DFT results

Within DFT (r2SCAN), InGaZnO4 (space group R3m) with 4% Hf substitution on the In sublattice (4.9×10²⁰ cm⁻³) (Ga and Zn segregated into different layers, q = 0 dopants in a periodic supercell, cell fixed at the host r2SCAN lattice, dopant site 3m) (remark: not checked against measurements; another form is close in energy, and other methods may prefer it) is found to have a lattice strain along c if the cell were freed of 0.083 %, a lattice strain perpendicular to c if the cell were freed of 0.050 %, a linear lattice strain per dopant density of 1.25 Å³ and a calculated change in the band gap from the dopants' lattice strain alone of -0.008 eV.